First-principles data

Sn3Si3C4Ge2 (P3m1) by rev-vdW-DF2 (remark: doubtful: the average over energy may be far from the value at the Fermi level itself, and can even change the other way) -> electronic DOS in a window of about ±0.4 eV centered on the Fermi energy 0.160 states/eV per atom
Al2AsSb (C222), -1.5% uniaxial strain along [100] by PBEsol -> a-axis length 5.841 Å, unit cell dimension b 17.81 Å, lattice parameter c 5.954 Å, mass density 4.032 g/cm3, average nearest-neighbour interatomic distance 2.516 Å, shortest Sb nearest-neighbour distance 2.638 Å